1. isolated Bi atom on defective free-standing ML GaSe (one V_Se, upper face), where it lands from below: r2SCAN+rVV10 Bi Bader charge 0.06 e, Hirshfeld-partitioned spin magnetization on Bi 2.68 μ_B, total magnetic moment 3 μ_B, nearest-neighbour Bi–Se distance 3.76 Å
2. SiC (space group F-43m, no. 216), bismuth at a substitutional silicon site at the extrinsic stacking fault on the (111) plane, charge +1: DFT (r2SCAN) bismuth Bader net charge at the nearest site to the fault plane 1.44 e, nearest-neighbour distance of Bi at the site closest to the fault plane 2.135 Å, bismuth Bader net charge away from the fault (bulk-like site) 1.39 e, nearest-neighbor distance of Bi far from the fault 2.139 Å
3. one Bi atom on free-standing monolayer h-BN with a single B vacancy whose 3 rim atoms are replaced by O, where it lands: r2SCAN+rVV10 Bi Bader charge 0.04 e, Hirshfeld-partitioned spin magnetization on Bi 2.82 μ_B, total magnetic moment 3 μ_B, nearest-neighbour Bi–O distance 3.65 Å
4. Bi substituting for Ta in amorphous TaN, mean over sites: DFT (r2SCAN) (remark: a learned potential made the glass) Bi Bader charge 0.50 e, atoms-in-molecules (AIM) volume of Bi 19.9 Å^3, local moment on the Bi atom 0.0 μ_B, distance from Bi to its nearest neighbor 2.38 Å
5. lone bismuth atom on a free-standing one-layer 1H-WSe2 membrane with a top-side Se vacancy dimer, where it lands from below: r2SCAN+rVV10 Bi Bader charge 0.07 e, Hirshfeld-partitioned spin magnetization on Bi 2.67 μ_B, total magnetic moment 3 μ_B, nearest-neighbour Bi–Se distance 3.70 Å
6. extra Bi atom in organosilicate glass (SiCOH) with one methyl group to each Si, charge +1, mean over cells' lowest sites: DFT (r2SCAN) (remark: the glass is a bond-switching model) Bi Bader charge 1.35 e, total magnetic moment 0 μ_B
7. single Bi atom on free-standing ML 1T-HfSe2 with a top-bottom Se vacancy pair at the shortest possible separation, where it lands: r2SCAN+rVV10 Bi Bader charge -0.94 e, nearest-neighbour Bi–Hf distance 2.88 Å
8. AlAs (space group F-43m, no. 216), substitutional Bi on the As site at the (111) intrinsic stacking fault, charge 0: DFT (r2SCAN) bismuth Bader net charge at the nearest site to the fault plane -1.81 e, nearest-neighbour distance of Bi at the site closest to the fault plane 2.655 Å, bismuth Bader net charge away from the fault (bulk-like site) -1.81 e, nearest-neighbor distance of Bi far from the fault 2.65 Å, ΔV_rel at a site remote from the fault plane 15.5 Å^3
9. Bi atom inserted into amorphous Al2O3, charge +1, mean over cells: DFT (r2SCAN) (remark: a learned potential made the glass) Q_Bader(Bi) at the initial minimum of the migration path 0.69 e, total magnetic moment in the initial state of migration 0 μ_B, minimum Bi–neighbour separation at the beginning of the migration path 2.24 Å, E_strain(IS) of the amorphous host, migration 2.48 eV
10. AlN (space group P63mc, no. 186), Bi_N at the (11-20) prismatic stacking fault, with a shift of 1/2[1-101], charge 0: DFT (r2SCAN) bismuth Bader net charge at the nearest site to the fault plane -2.09 e, nearest-neighbour distance of Bi at the site closest to the fault plane 2.404 Å, bismuth Bader net charge away from the fault (bulk-like site) -2.13 e, nearest-neighbor distance of Bi far from the fault 2.398 Å, ΔV_rel at a site remote from the fault plane 25.9 Å^3
11. single Bi atom on Se-deficient freestanding monolayer 1H-MoSe2, one Se atom removed from the top surface, where it lands from above: r2SCAN+rVV10 Bi Bader charge 0.22 e, Hirshfeld-partitioned spin magnetization on Bi 0.17 μ_B, total magnetic moment 1 μ_B, nearest-neighbour Bi–Mo distance 2.86 Å
12. lone Bi atom on a substrate-free pristine 1T-SnS2 single layer, where it lands: r2SCAN+rVV10 Bi Bader charge 1.01 e, nearest-neighbour Bi–S distance 2.65 Å, nearest-neighbour Bi–Sn distance 2.86 Å
13. one Bi atom on free-standing graphene with a six-atom hole (one ring) whose 6 rim atoms each carry one F, where it lands: r2SCAN+rVV10 Bi Bader charge 0.03 e, Hirshfeld-partitioned spin magnetization on Bi 2.91 μ_B, total magnetic moment 3 μ_B, nearest-neighbour Bi–F distance 3.64 Å
14. Mo (space group Im-3m, no. 229), Bi replacing Mo at the coherent twin interface with (112) twin plane: DFT (r2SCAN) bismuth Bader net charge at the nearest site to the fault plane -0.39 e, nearest-neighbour distance of Bi at the site closest to the fault plane 2.824 Å, bismuth Bader net charge away from the fault (bulk-like site) -0.39 e, nearest-neighbor distance of Bi far from the fault 2.818 Å, ΔV_rel at a site remote from the fault plane 7.0 Å^3
15. Ir (space group Fm-3m, no. 225), Bi substituting for Ir at the unstable stacking fault for 1/6[11-2] slip on (111): DFT (r2SCAN) bismuth Bader net charge at the nearest site to the fault plane 0.91 e, nearest-neighbour distance of Bi at the site closest to the fault plane 2.74 Å, bismuth Bader net charge away from the fault (bulk-like site) 0.94 e, nearest-neighbor distance of Bi far from the fault 2.78 Å, ΔV_rel at a site remote from the fault plane 8.3 Å^3
16. an extra Bi atom in organosilicate glass (SiCOH) with two methyl groups to three Si, charge +2, mean over cells' lowest sites: DFT (r2SCAN) (remark: the glass is a bond-switching model) Bi Bader charge 1.49 e, total magnetic moment 1 μ_B